marcasite-type RuN2 | HSE06 | density of states within about 0.2 eV of the Fermi level 0.223 states/eV per atom
Ni2CuZn4 (space group I4/mmm) | r2SCAN | density of states within about 0.2 eV of the Fermi level 0.317 states/eV per atom
K2ScRuO6 (space group Fm-3m, no. 225) | SG4 | density of states within about 0.2 eV of the Fermi level 0.361 states/eV per atom
Hf3S4Te2 (space group C2/m, no. 12), ε_biax = +2% in the (100) plane | mBEEF | density of states within about 0.2 eV of the Fermi level 0.076 states/eV per atom
BaLaPt2Bi2 (space group P-3m1) | revTPSS | density of states within about 0.2 eV of the Fermi level 0.436 states/eV per atom
Si5C (space group I-4m2, no. 119) | LDA | density of states within about 0.2 eV of the Fermi level 0.053 states/eV per atom
InGa2AsSb2 (space group P3m1, no. 156), under biaxial strain of -4.5% in the (10-10) plane, other dimensions fixed | rSCAN | density of states within about 0.2 eV of the Fermi level 0.038 states/eV per atom
AgAl7 (space group Cmmm, no. 65), lattice fixed to that of CuAl7 | r2SCAN+D3(BJ)+SOC | density of states within about 0.2 eV of the Fermi level 0.300 states/eV per atom